Within MACE-MPA-0 (machine-learned potential), NaBaHfNbO6 [F-43m] is found to have an E_form of -3.0 eV atom⁻¹. NiRhPdGa [F-43m] was studied in OFR2, where its theoretical energy band gap equals 0.0 eV. Ni3O4 [Cmmm] ((001) biaxial strain, ε = +1.5%) was studied in r2SCAN meta-GGA, where its density of states within about 0.2 eV of the Fermi energy equals 0.751 states/eV per atom, its strain energy equals 2.819 meV atom⁻¹ and its half-trace of the in-plane stress tensor (compression negative) equals 3.572 GPa. Within HSE06 hybrid DFT, BeGa2Te4 [I-4] (+2% biaxial strain in the (001) plane) is found to have a theoretical direct gap E_g,dir of 1.798 eV, a strain energy of 4.479 meV atom⁻¹ and a half-trace of the in-plane stress tensor (compression negative) of 1.247 GPa. When unstrained ZnSnSb2 (chalcopyrite, I-42d) is measured, a = 6.273, c = 12.546 Å (298 K) and the density is 5.752 g/cm³ (X-ray). Within r2SCAN meta-GGA, zinc tin antimonide [I-42d] (+3% [100] uniaxial strain) is found to have a cell parameter along the c axis of 12.56 angstrom, a ρ of 5.567 g/cm^3, a mean nearest-neighbor separation of 2.703 angstrom, a shortest Sn–neighbor distance in the first coordination shell of 2.841 angstrom, a distance from Sn to its farthest first-shell neighbor of 2.845 angstrom and a mean transverse strain ε_trans of -0.937 %. CaIrNi [Imma] was studied in DFT (PBEsol), where its density of states within about 0.2 eV of the Fermi energy equals 0.698 states/eV per atom. Within TASK, KAgO2 [Pmmm] (-2% biaxial strain in the (001) plane) is found to have a conduction-band effective mass of 1.01 mₑ. PdNi2In [P4/mmm] was studied in PET-OMat-S (machine-learned potential), where its G_VRH equals 52.45 GPa, its VRH-averaged elastic modulus E equals 140.8 GPa, its C11 equals 193.6 GPa, its C12 equals 134.6 GPa, its C13 equals 127.9 GPa and its C33 equals 178.5 GPa. LaIrPb2 [Cmcm] was studied in optB86b-vdW (remark: doubtful: it includes the strain energy of another functional's geometry), where its E_form equals -0.3 eV atom⁻¹. Within DFT (PBEsol), Sn2SO5 [P-421c] is found to have a volume per atom of 17 Å³/atom. Zr3TiSe8 [Cmmm] (+1.5% uniaxial strain along [010]) was studied in PET-OMat-S (machine-learned potential), where its strain energy equals 2.054 meV atom⁻¹ and its uniaxial normal stress (compression negative) equals 1.686 GPa. HfIrNi [Cmcm] was studied in r2SCAN+rVV10, where its density of states within about 0.2 eV of the Fermi energy equals 0.662 states/eV per atom. Within HSE06 hybrid DFT, BaAg2GeSSe3 [Cm] is found to have a theoretical direct gap E_g,dir of 1.704 eV. Within DFT (PBEsol), La2CoIr3B4C2 [C222] is found to have an E_form of -0.5 eV atom⁻¹. Within r2SCAN meta-GGA, ordered BaCuP0.5As0.5 [P-6m2] is found to have a density of states within about 0.2 eV of the Fermi energy of 0.096 states/eV per atom. As2SSe2 [C2/m] was studied in r2SCAN+D3(BJ), where its unit-cell edge length a equals 13.68 angstrom, its cell length b equals 3.669 angstrom, its cell parameter along the c axis equals 9.422 angstrom, its ρ equals 4.801 g/cm^3, its mean nearest-neighbor separation equals 2.394 angstrom and its conventional unit cell angle β equals 95.97 °. y-YPS (under biaxial strain of +2% in the (001) plane, other dimensions fixed) was studied in DFT (PBEsol) (remark: doubtful), where its direction-averaged hole mass m_h (harmonic mean) equals 4.917 mₑ. BaAg2ZnSn [Imm2] was studied in r2SCAN meta-GGA, where its E_form equals -0.3 eV atom⁻¹. ZnAl4Sb4Te [R3m] was studied in PET-OMAD-S (machine-learned potential), where its E_form equals -0.2 eV atom⁻¹. Within DD-r2SCANH+SOC, C5H4Cl2OS2 [C2/c] is found to have a theoretical direct gap E_g,dir of 5.445 eV. C7H3AtN4 [P21] (pressurized to 1.5 GPa) was studied in optB86b-vdW, where its theoretical energy band gap equals 2.0 eV. NiAg2In3 [P3m1] was studied in DFT (PBEsol), where its E_form equals 0.1 eV atom⁻¹. Within DFT-LDA, Fe3Si4 [C2/m] (collinear AFM, moments changing sign from one (010) plane to the next) is found to have a density of states within about 0.4 eV of the Fermi energy of 0.927 states/eV per atom and a largest single-site spin moment (m_max) of 1.030 Bohr magnetons. Zr2FeSi2 [C2/m] was studied in HSE06 hybrid DFT (remark: without LO-TO splitting), where its highest-frequency Γ mode without LO–TO splitting equals 460 cm⁻¹.